Computed values

DFT (r2SCAN) predicts that the neutral point defect V_{Ag} (next to 2 Ag, 5 Al and 5 Zn) in Al4Zn4Ag3 [P-1] (33-atom simulation cell) has an average nearest-neighbor outward relaxation at the defect site of -0.064 Å and a maximum change in position of a host atom of 0.189 Å.
optB88-vdW gives YSiTe3 [P-31m] a calculated largest energy gap near the Fermi level of 0.864 eV and a calculated HOMO-LUMO gap of 0.864 eV.
HISS gives the point defect Ni_{Cu} in Cu2BaSi [R-3m] (1/16 substitution) a DOS within ~0.4 eV of EF of 0.292 states/eV per atom.
DFT (r2SCAN) predicts that WTi [Pmmn] has a DOS within ~0.4 eV of EF of 1.121 states/eV per atom.